First-principles data

According to r2SCAN meta-GGA, an O atom (bonded to 1 In, 1 Ga and 2 Zn; 2.78 Å from the defect) at an O vacancy holding one H (charge -1; as H on metal; the missing O was bonded to 1 In and 3 Zn; nearest metals In at 1.4 Å, Zn at 2.2 Å, Zn at 2.4 Å, Zn at 3.0 Å and In at 3.2 Å) in a-InGaZnO₄ (remark: such values missed their lab check; a learned potential made the glass; metals trap two of the electrons, and in HSE06 such forms are almost never as stable as charge +1; includes a lasting rearrangement of the glass) has a ¹⁷O quadrupolar coupling constant C_Q of 3.69 MHz and a ηQ of 0.60.